gadolinium and niobium co-doped tetragonal-phase ZrO2 (P42/nmc), at 6.25% and 6.25% of cation sites, respectively, zero external stress, random alloy modelled by one Zr28Gd2Nb2O64 SQS by HSE06 on r2SCAN+rVV10 geometries (remark: not checked against measurements; 4f levels left out) → offset of the highest occupied level from that of the polar Pca2_1 phase, aligned at the anions -0.16 eV, conduction-band-minimum shift from the polar Pca21 phase's value, anion-aligned 0.01 eV
C in Fd-3m, substitutional N on the C site at the 30° Shockley partial dislocation, Burgers vector 1/6⟨112⟩, line along ⟨110⟩, glide plane (111), core structure: glide set, with its core atoms paired along the line, one defect per 10.1 Å of line by HSE06 on r2SCAN geometries (remark: not checked against measurements) → thermodynamically stable defect charge state at the core, midgap Fermi level 0.00 e, stable q (bulk site, EF − EV = Eg/2) 1 e, charge transition level ε(+1/0) at the dislocation core, relative to the bulk VBM 1.04 eV, charge transition level ε(0/-1) at the dislocation core, relative to the bulk VBM 3.41 eV, +1/0 charge-state transition energy in the bulk crystal, away from the dislocation, referenced to the bulk valence band edge 3.43 eV, 0/-1 charge-state transition energy in the bulk crystal, away from the dislocation, referenced to the bulk valence band edge 4.57 eV
bare Si(100) in the p(2×2) buckled-dimer reconstruction, surface Si atom (bonded to 3 Si, and to Cl of the adsorbate; 0.3 Å below the adsorbate-free surface's top heavy atom) beside reacted SiH3Cl (split into SiH3 (on Si) and Cl (on Si)), at a coverage of 0.85/nm² by HSE06 ΔSCF on r2SCAN+rVV10 geometries (remark: its lab check passed, but had no case like this; other products may be lower) → Si 2p3/2 XPS peak position on a binding-energy scale zeroed at the adsorbate-free surface's vacuum level and calibrated with one measured line 105.12 eV, Si 2p3/2 binding energy shift relative to the substrate peak 0.83 eV
amorphous In-Ga-Zn-O (In:Ga:Zn = 3:1:1), O atom (bonded to 1 In, 1 Ga and 1 Zn; 2.98 Å from the defect) at an O vacancy holding two H (charge +2; as one H on metal and a hydroxyl; the missing O was bonded to 3 In; nearest metals In at 1.8 Å, In at 2.5 Å, In at 2.7 Å, Zn at 3.3 Å and In at 3.5 Å) by DFT (r2SCAN) (remark: not checked against measurements; a learned potential made the glass; without the cell's charged background, about 0.2 eV higher per unit of positive charge; with the core hole its sign may differ) → O 1s binding energy shift in the initial-state approximation, relative to the O mean in the pristine film -0.79 eV, initial-state O 1s core-level shift (CLS) from the same atom's binding energy in the pristine structure -0.01 eV
amorphous HfO2 with 6.7 OH per nm², reaction Hf(NEtMe)4 → HfC12H32N4(H)* (in which the surface's O-H bond parts, with what it took from the surface in brackets; Hf(NEtMe)4 = tetrakis(ethylmethylamido)hafnium) at a full inhibitor layer of butanethiol (bound by BuSH + OH* → C4H9S* + H2O; 3.3 per nm²), 1.19 nm² cell by optB88-vdW//r2SCAN+rVV10 (remark: not checked against measurements; one patch of a glass that a learned potential made) → reaction energy with the products still adsorbed, referenced to the separated reactants -1.71 eV
asymmetric 46.8° grain boundary (1 -12 8)/(14 -3 2) (Σ19) in fcc Rh by r2SCAN + Landauer transport (remark: this method missed its lab check) → area-specific resistance 0.329 fΩ m², mean electron reflection probability for incidence from the (1 -12 8) grain 43.3 %, mean electron reflection probability for incidence from the (14 -3 2) grain 43.9 %, Landauer conductance per unit area 1.327 ×10¹⁵ S/m²
perovskite polymorph of SrTiO3, (001)-oriented film under -3% biaxial strain, space group I4cm, pseudocubic setting with a ≤ b by DFT (LDA) (remark: not checked against measurements; omits the quantum motion that keeps real SrTiO3 non-polar) → mean Ti polar displacement ⟨ua⟩ 0.000 Å, average Ti polar off-centering along b 0.000 Å, c component of the average Ti polar displacement 0.116 Å
the aqueous cleavage of the Si-N bond of Si(NH2)3-N(SiH3)2 (a cluster model of silicon nitride) by water (helped by NH4⁺), 3 further explicit waters, etchant at 1 mol/L, associative path by ωB97M-V/SMD//B3LYP-D4 (remark: this method missed its lab check) → free energy of adduct intermediate IM3 with respect to the isolated reactants at 25 °C 11.5 kJ/mol, relative Gibbs energy of TS4 (2 H transfers, 25 °C, separated reactants taken as zero) 25.9 kJ/mol, Gibbs free energy of the fourth intermediate (adduct) relative to the separated reactants at 25 °C -51.6 kJ/mol, G_rel of the 5th intermediate (adduct, T = 25 °C, referenced to separated reactants) 27.3 kJ/mol, Gibbs energy of the sixth transition state relative to the separated reactants (H transfer, 25 °C) 29.6 kJ/mol, free-energy change for forming the sixth intermediate (adduct) from the separated reactants at 25 °C 16.0 kJ/mol
4H-SiC, substitutional vanadium on the C site, 4H, C k site, +3 charge state, off-center V, resembling a vacancy–interstitial pair, free-carrier scattering neglected, defect concentration 1×10²⁰ cm⁻³ by HSE06 (partly with r2SCAN force constants) + T-matrix and Boltzmann transport (remark: the same calculation in r2SCAN missed its lab check on dopants that give free carriers; the defect's scattering is probably a little low; from a small supercell, whose images affect the defect strongly) → phonon thermal conductivity normal to the c-axis at 300 K 157 W m⁻¹ K⁻¹, lattice thermal conductivity along the c axis at 300 K 146 W m⁻¹ K⁻¹
the aqueous cleavage of the Ge-Ge bond of GeH(GeH3)2-GeH3 (a cluster model of germanium) by water, 3 further explicit waters, in pure water, direct path with no adduct by ωB97M-V/SMD//B3LYP-D4 (remark: this method missed its lab check; rough, as its top isn't a saddle; ωB97M-V's barriers for Ge and SiGe are far above those from measured etch rates) → gas-phase electronic contribution to the activation free energy at 25 °C 314.7 kJ/mol, continuum solvation contribution to the Gibbs energy of activation at 25 °C -172.1 kJ/mol, ΔZPE‡ at 25 °C -4.6 kJ/mol, thermal enthalpy part of the Gibbs energy barrier at 25 °C 2.7 kJ/mol, entropy term (-TΔS) of the free energy barrier at 25 °C 36.1 kJ/mol
vacancy-compensated Y-doped Pca2₁ Hf0.5Zr0.5O2, Y on 6.25% of cation sites and vacancies on 1.56% of O sites, σ = 0, one Hf15Zr15Y2O63 SQS supercell, coherent polarization reversal with polar/spacer layer exchange by HSE06 on r2SCAN+rVV10 geometries → computed electronic band gap (at the transition state) 5.21 eV
amorphous SiO2 on monolayer MoS2, O atom (bonded to 1 S at 1.57 Å and 1 Si at 1.69 Å with an angle of 148°; 0.0 Å from the defect's centre; 0.3 Å into the amorphous SiO2 from the interface) at an O dangling bond (backed by one Si) (charge +1; 0.3 Å into the amorphous SiO2 from the interface) in a stack by PBEsol ΔSCF on HSE06+D3(BJ) geometries (remark: atoms' shifts narrowly missed their lab check; one small model of the interface; atoms move off their sites) → ΔBE (O 1s, same atom, with defect minus without) 1.16 eV, O 1s core-level shift in the initial-state approximation, with respect to the same atom in the absence of the defect 2.65 eV, ΔEB^final(O 1s), screening term only, vs. the same atom without the defect -1.49 eV
an isolated pair of neutral P and La atoms, lowest electronic state found, relative to the separate atoms by scalar-relativistic Hartree-Fock (remark: not checked against measurements) → interaction energy ΔE_int at 2 Å 1.274 eV, interaction energy ΔE_int at 2.2 Å -0.467 eV
β-Si3N4(0001) with 6.0 NH2/nm² and 6.0 NH/nm², band of the scissor of NH2 bonded to Si (6 modes per cell) at the reacting site after the step N-MoF5* + NH3 → N-MoF4(NH2)* + HF (earlier: MoF6 binds at N-H and loses F as HF; one surface proton had also moved), lateral cell size 1.5 nm² by r2SCAN+rVV10 (remark: such values missed their lab check in r2SCAN+rVV10; the product may have lower forms) → intensity-weighted band centre (harmonic) 1572 cm⁻¹, harmonic frequency of the deuterated isotopologue (D replacing H) 1178 cm⁻¹
the gas-phase dissociation HfHF2 → HfHF + F by B2GP-PLYP-D3(BJ)//ωB97X-D3(BJ) (remark: not checked against measurements) → bond cleavage energy at 0 K 7.10 eV
zinc-blende InAs in F-43m, Rh on In's site by DD-RSH-CAM (remark: a lower state may be missing; unreliable, as a larger cell changes the relaxation energy greatly; this method missed its lab check on levels) → average phonon energy ⟨ħω⟩ for hole trapping at a defect of charge 0 17 meV
amorphous indium zinc oxide with an atomic In:Zn ratio of 5:1, O atom (bonded to 3 In; 2.70 Å from the defect) at an O vacancy (charge 0; the missing O was bonded to 3 In; nearest metals In at 1.9 Å, In at 2.5 Å, In at 2.5 Å, In at 3.1 Å and In at 3.3 Å) by HSE06 on r2SCAN geometries (remark: such values missed their lab check; a learned potential made the glass; it may ionize in a larger cell) → ¹⁷O quadrupole coupling constant (C_Q) 4.26 MHz
attack by H2O2, with retention of its O–O bond, that ruptures the Hf–O bond of a Hf(OH)2F-OHf(OH)3 cluster representing HfO2 in aqueous medium, microsolvated by 3 additional H2O, etchant at 1 M, associative route (new group binds the metal first), not the lowest identified by r2SCAN-D4/SMD//B3LYP-D4 (remark: this method missed its lab check; rough, as a constrained structure stands in for a saddle; the metal has fewer neighbors than in many solids, so may react far more easily than its film; the metal may hold too few waters; ωB97M-V's barriers on metals are below measured ones; forms with a further bridge, which can be much lower, were left out) → free energy of activation ΔG_act (25 °C, max. rise from reactants or any prior minimum) 49.2 kJ/mol
Sc3SnB in Pm-3m, at the r2SCAN equilibrium geometry by LAK + Boltzmann transport with a constant relaxation time (remark: the same calculation in r2SCAN missed its lab check on Hall coefficients for a constant mean free path; the mean Hall coefficient's sign depends on the scattering that is assumed) → low-field ordinary Hall constant at 295 K (positive if hole-like) -26.8 ×10⁻¹⁰ m³/C
homogeneous gas reaction in which Hf(CH3O)4 and Si2H6 swap ligands to yield HfH(CH3O)3 and CH3OSiH2SiH3 by PBE0-D3(BJ)//ωB97X-D3(BJ) (remark: not checked against measurements; the saddle lies below the separated products) → enthalpy of the singlet transition state relative to the separated reactants at 298 K 29.9 kJ/mol
amorphous SiO2 with 4.1 OH per nm², reaction Ru(tmm)(CO)3 → Ru(tmm)(CO)2* + CO (Ru(tmm)(CO)3 = tricarbonyl(trimethylenemethane)ruthenium) at a full inhibitor layer of butanoic acid (bound by nPrCOOH + OH* → C4H7O2* + H2O; 3.4 per nm²), less one molecule per cell,, 1.45 nm² cell, gas at 10 Pa by transition-state theory on rev-vdW-DF2//r2SCAN+rVV10 (remark: not checked against measurements; an unconfirmed saddle; one patch of a glass that a learned potential made; the slab has a lower form; with estimated vibrations) → log10 of the net rate per site in s⁻¹ at 150 °C, ignoring competing reactions -15.7, log10 of the net rate per site in s⁻¹ at 250 °C, ignoring competing reactions -13.0, log10 of the net rate per site in s⁻¹ at 350 °C, ignoring competing reactions -11.2
otherwise clean Ge(001)-(2×1) surface, reaction H* + H* → H2(g) (recombinative desorption) at neighbouring atoms of two dimers in one row (Ge-H and Sn-H), 2.56 nm² slab cell by transition-state theory on r2SCAN+rVV10 (remark: this method missed its lab check on barriers) → log10[k(300 °C)/s⁻¹] 2.9, log10[k(400 °C)/s⁻¹] 4.5, log10[k(500 °C)/s⁻¹] 5.6
gaseous TaClBr4, name: tetrabromochlorotantalum by ωB97M-V//ωB97X-D3(BJ) → Br 4p character of the vertically ionized orbital 98 %, hole-orbital RMS radius (vertical ionisation) 2.2 Å
wurtzite-structure Al0.67Sc0.33N containing 4.17 at.% magnesium and 4.17 at.% hafnium relative to total cations, zero external stress, random alloy modelled by one Al28Sc16Hf2Mg2N48 SQS by DFT-PBEsol (remark: the same calculation in r2SCAN+rVV10 missed its lab check) → electromechanical coupling factor kt² 29.5 %
amorphous indium zinc oxide with an atomic In:Zn ratio of 1:1, O atom (neighbours Zn at 1.98 Å (which has 4 O), In at 2.05 Å (5 O), In at 2.16 Å (6 O)), quenched structure 2, no defects, broadening of 1 eV, energy axis shifted so the ZnO peak matches experiment by LAK with a full core hole on r2SCAN geometries (remark: not checked against measurements; a learned potential made the glass) → maximum cross-section σ_max of the 1st of 3 O K-edge absorption peaks 0.93 Mb, σ_abs at O K-edge peak 2 of 3 0.92 Mb, O K-edge absorption cross section at the 3rd of 3 peaks 0.35 Mb
pair of bare Cu(111) and, as its reference, amorphous HfO2 with 6.7 OH/nm², initial uptake of tetrakis(dimethylamido)zirconium with no inhibitor, under 10 Pa of precursor by transition-state theory on rev-vdW-DF2//r2SCAN+rVV10 (no better than guessing on published processes) (remark: this method missed its lab check on sticking probabilities; first steps on ideal surfaces, not a film's selectivity; one patch of a glass that a learned potential made; this approach missed its lab check on selectivity; uptake on Cu(111) may be too high; uptake on HfO2 may be too high) → log10(R_Cu(111)/R_HfO2) for uptake at 150 °C -0.1, log10(R_Cu(111)/R_HfO2) for uptake at 250 °C -1.1, log10(R_Cu(111)/R_HfO2) for uptake at 350 °C -2.2
missing O atom at the (100) 180° domain wall of ferroelectric orthorhombic ZrO2 (space group Pca2₁), tetragonal mode in phase across the wall, in-register polar layers, +2 charge state, defect position (0.25, 0.75, 0.25) in nonpolar parent cell units, O site of coordination number 3, one defect every 51 Å² of wall, non-crossing wall motion (O within its cation tetrahedron) by HSE06 on r2SCAN+rVV10 geometries (remark: not checked against measurements; the defect changes its form as the wall passes; a layer can be half reversed, so the wall's places are only nominal; the wall slides freely from some places; the fixed cell favours places midway through a step; depends on the cell's width; uncorrected for its images' field, which can attract the wall) → overall barrier to wall passage through the defect, lower-barrier direction 0.651 eV, overall energy barrier for the domain wall to pass the defect, harder direction 0.662 eV
amorphous In-Ga-Zn-O (In:Ga:Zn = 1:1:4), Zn atom (with a share of the trapped electrons; neighbours O at 1.93 and 2.03 Å; nearest metal Zn at 2.42 Å; 1.53 Å from the defect) at an O vacancy (charge 0; the missing O was bonded to 1 In and 3 Zn; nearest metals Zn at 1.5 Å, Zn at 1.7 Å, Zn at 1.8 Å, In at 2.3 Å and Zn at 3.3 Å) by DFT (r2SCAN) (remark: not checked against measurements; a learned potential made the glass; with the core hole its sign may differ) → Zn 1s binding energy shift in the initial-state approximation, relative to the Zn mean in the pristine film 1.50 eV, initial-state Zn 1s core-level shift (CLS) from the same atom's binding energy in the pristine structure 1.51 eV
amorphous In-Ga-Zn-O (In:Ga:Zn = 1:1:2), Zn atom (bonded to 4 O; 3.07 Å from the defect) at an O vacancy holding one H (charge -1; as H on metal; the missing O was bonded to 2 Ga and 1 Zn; nearest metals In at 1.8 Å, Zn at 2.1 Å, Ga at 2.7 Å, In at 3.0 Å and Ga at 3.1 Å) by LAK on r2SCAN geometries (remark: such values missed their lab check; a learned potential made the glass; it may ionize in a larger cell; metals trap two of the electrons, and in HSE06 such forms are almost never as stable as charge +1) → nuclear quadrupole coupling constant C_Q of ⁶⁷Zn -18.5 MHz
H at a subsurface interstitial site of Si-terminated tetragonal WSi2(112), least strongly bound atom of the H adlayer (9.7 nm⁻², 8 per cell), lowest-energy site at a depth of 2.15 to 4.3 Å, other adatoms remaining on the surface by rev-vdW-DF2 → H height above the topmost atoms of the clean surface -3.58 Å, shortest H–Si distance 1.78 Å, shortest H–W distance 1.84 Å, distance d_H–H to the nearest neighbouring H of the overlayer 4.68 Å, Bader net atomic charge Q(H) -0.57 e
the gas-phase dissociation SiMeBr3⁺ → SiMeBr2 + Br⁺ by ωB97M-V//ωB97X-D3(BJ) (remark: not checked against measurements) → dissociation energy at 0 K 5.64 eV
gaseous CBr2⁺, doublet, cation of: dibromomethylene by ωB97X-D3(BJ) → Hirshfeld charge of the carbon atom 0.11 e, q_Hirshfeld per Br atom 0.44 e, integrated spin density on the C atom (Hirshfeld partitioning) 0.62, unpaired spin population on each bromine from Hirshfeld analysis 0.19